Simulation summary

compound & space group & case & functional & remark & E_vac − E_F [eV] & expt. \\
\hline
orthorhombic GeSiTi & Fdd2 & (110) surface plane, 10.6 Å slab & r2SCAN & - & 4.29 & - \\
orthorhombic MoSi6W2 & C222 & (001) surface plane, 13.2 Å slab & PBEsol & - & 4.33 & - \\
Ti2CN & R-3m & (10-10) surface, 3.5 Å film & PBE & - & 3.19 & - \\
monoclinic ordered W0.6Mo0.4 & C2/m & (100) surface plane, 19.2 Å slab & LDA & - & 4.60 & - \\
tetragonal CoFeNi & I4mm & (100) surface plane, 6.1 Å slab & revPBE & - & 3.76 & - \\
δ′-NNb & - & (10-10) surface plane, 10.2 Å slab & PBE & - & 3.12 & NNb (phase not stated): work function 3.92 eV \\
rhombohedral C4Si & R-3m & (10-11) surface plane, 9.5 Å slab & r2SCAN & - & 5.19 & - \\
orthorhombic IrPtSi2 & Pmc2_1 & (010) surface plane, 12.2 Å slab & PBE & - & 4.68 & - \\
PtNiSi2 & Pmn21 & (100) surface, 8.8 Å film & PBEsol & - & 4.96 & - \\
Bi2S3Sb2Te3 & - & phosphorus replacing sulfur (next to 3 Sb) in a sheet, 1/6 substitution & PBE+D4 & doubtful & 5.30 & - \\
WMoN2 & P63/mmc & (11-20) surface, 7.2 Å film & PBE & - & 4.44 & - \\
AuSn4 & - & slab model of the (001) surface, t ≈ 10 Å, outermost Sn atoms replaced with Bi & PBE & - & 3.88 & - \\
orthorhombic Ga2Ge2ScZr & Amm2 & (010) surface plane, 7.7 Å slab & LDA & - & 4.09 & - \\
CuTe & - & antimony replacing tellurium in a sheet, 1/16 substitution & PBEsol & - & 4.46 & - \\
monoclinic MoReS4 & Pm & two-dimensional crystal, 2-layer & r²SCAN+rVV10 & - & 4.55 & - \\
marcasite-type RuSb2 & - & (010) surface plane, 10.0 Å slab & LDA & - & 4.76 & - \\
monoclinic In2Ni3Sb2 & C2/m & (001) surface plane, 5.0 Å slab & LDA & - & 4.44 & - \\
TaTe2 & - & sheet & r2SCAN & - & 4.48 & - \\
rock-salt NZr & Fm-3m & (001) surface plane, 11.4 Å slab & WC & - & 2.24 & NZr (Fm-3m): work function 3.9 eV \\
monoclinic RhRu2 & C2/c & (001) surface plane, 4.2 Å slab & PBE & - & 5.20 & - \\
rhombohedral ordered Zr0.5Ti0.5N & R-3m & (11-20) surface plane, 7.8 Å slab & r2SCAN & - & 2.90 & - \\
GaLi2PTe & - & slab model of the (110) surface, roughly 10 angstroms thick, using the ordered phase's crystallographic axes, outermost lithium atoms replaced by sodium & PBE & - & 2.29 & - \\
OTi2 & - & slab model of the (10-10) surface, t ≈ 10 Å, outermost Ti atoms replaced with Co & PBEsol+U & - & 3.33 & - \\
ordered Zr0.5Ti0.5Si & - & slab model of the (100) surface, roughly 10 angstroms thick, using the ordered phase's crystallographic axes, outermost zirconium atoms replaced by hafnium & PBEsol & - & 3.83 & - \\